crystal, symmetry, system, functional, remark, result
Cr2GeC MAX phase, P63/mmc, (10-11) surface, r²SCAN, -, specific surface energy 1.71 J/m^2
Sr2Ni9B6, R-3c, -, r²SCAN, -, modulus of rigidity 51 GPa; modulus of elasticity in tension 138 GPa
Co4Ga3Sn, Im-3m, (110) surface plane, RPBE, -, RPBE ΔE_ads(*H) -0.10 eV
Mn2GeC, P63/mmc, -, r²SCAN, -, bulk elastic modulus 167 GPa
Bi5Te4Se2Cl2, R-3m, -, r2SCAN+rVV10, -, bulk elastic modulus 27 GPa
Cu2HgSnTe4, Pna2_1, -, "a learned potential, on a structure that the potential relaxed and DFT didn't", -, "volume of the MLFF-optimized structure without DFT optimization 29.43 A^3/atom; MLFF formation energy E_form of the MLFF-optimised structure without DFT re-optimisation -0.171 eV atom⁻¹; energy relative to competing phases from a machine-learning potential, on a geometry optimized with the potential but not with DFT 37 meV atom⁻¹"
MnGeO4, Cmmm, -, r²SCAN, -, formation enthalpy -1.91 eV atom⁻¹
C15b YMgNi4, -, -, r²SCAN, -, formation enthalpy -0.34 eV atom⁻¹
Lu3Cu3Sb4, I-43d, elements: metals, r2SCAN+rVV10, another defect is cheaper, minimum swap energy ΔE_swap over pairs of unlike atoms 4.62 eV
Si9P4S12, I-43m, -, r²SCAN, -, bulk elastic modulus 31 GPa
SrMgSi, Pnma, -, HSE, -, "calculated smallest direct band-gap energy Eg,dir 0.40 eV; calculated band gap with SOC 0.35 eV"
PrErS3, P2_1/m, (102) surface plane, r²SCAN, -, specific surface energy 0.82 J/m^2
AgMn12Se12At, P1, -, HSE, -, cell volume per atom 26.6 A^3/atom
BeCoAlO4, Pnma, -, r²SCAN, -, formation enthalpy -2.48 eV atom⁻¹
CsTa2Se4, Pmmn, -, r²SCAN, -, surface energy of the most stable facet and termination 0.19 J/m^2; work function Φ for the most stable facet and termination 2.48 eV
LiMgPtAl, F-43m, -, r²SCAN, -, modulus of rigidity 54 GPa; modulus of elasticity in tension 137 GPa
Sr16Ti6IrNbO32, P-1, -, r2SCANh, -, cell volume per atom 13.6 A^3/atom
HfTiN2, P6_3/mmc, -, r²SCAN, -, crystal density 10.03 g/cm³; cohesive energy 7.03 eV atom⁻¹; electronic density of states at the Fermi level N(EF) 0.264 per eV per atom
NaLa2Pt3As3, R-3c, neutral lanthanum-site vacancy (VLa), r²SCAN, -, net moment change per monovacancy (ΔM_vac) 0.00 μB
DyZnAsO, P6_3mc, interstitial hydrogen (H_{i}), a hydrogen-like model (on r2SCAN's band mass), a hydrogen-like estimate; 4f levels left out, "min(ET − EV, EC − ET) for the deepest defect level 0.03 eV; acceptor transition level relative to the valence band maximum 0.03 eV"
CsRbZn8Sb2Te6O32, P-1, -, r²SCAN, -, cell volume per atom 13.2 A^3/atom
Sr3Te2Br2, I2_13, -, r2SCAN+rVV10, -, formation enthalpy -2.11 eV atom⁻¹
CsY3Sc2Zr3N9, P3m1, -, r2SCAN+rVV10, -, bulk elastic modulus 170 GPa
Co2Rh, Cmcm, (001) surface plane, r²SCAN, -, specific surface energy 2.02 J/m^2